Calculated properties

Within G0W0@ωB97X-D3(BJ)//ωB97X-D3(BJ), gaseous Rh(C5Me5)(CO)2 (name: dicarbonyl(pentamethylcyclopentadienyl)rhodium) (remark: not checked against measurements) is found to have an ionisation energy of occupied level 25, counted from the highest, degenerate levels grouped of 23.1 eV, an ionisation energy of occupied level 26, counted from the highest, degenerate levels grouped of 24.5 eV, an ionisation energy of occupied level 27, counted from the highest, degenerate levels grouped of 27.2 eV and an ionisation energy of occupied level 28, counted from the highest, degenerate levels grouped of 34.0 eV.

gaseous GaCl(OiPr) (name: chloro(isopropoxo)gallium) was studied in G0W0@ωB97X-D3(BJ)//ωB97X-D3(BJ) (remark: not checked against measurements), where its ionisation energy of occupied level 25, counted from the highest, degenerate levels grouped equals 30.6 eV.

gaseous TaCl4(Me-amd) (name: tetrachloro(N,N'-dimethylacetamidinato)tantalum) was studied in G0W0@ωB97X-D3(BJ)//ωB97X-D3(BJ) (remark: not checked against measurements), where its ionisation energy of occupied level 25, counted from the highest, degenerate levels grouped equals 30.4 eV.

gaseous Ta(NtBu)(NEtMe)3 (name: (tert-butylimido)tris(ethylmethylamido)tantalum (TBTEMT)) was studied in G0W0@ωB97X-D3(BJ)//ωB97X-D3(BJ) (remark: not checked against measurements), where its ionisation energy of occupied level 25, counted from the highest, degenerate levels grouped equals 19.1 eV, its ionisation energy of occupied level 26, counted from the highest, degenerate levels grouped equals 21.2 eV, its ionisation energy of occupied level 27, counted from the highest, degenerate levels grouped equals 21.8 eV, its ionisation energy of occupied level 28, counted from the highest, degenerate levels grouped equals 22.0 eV, its ionisation energy of occupied level 29, counted from the highest, degenerate levels grouped equals 23.7 eV and its ionisation energy of occupied level 30, counted from the highest, degenerate levels grouped equals 25.9 eV.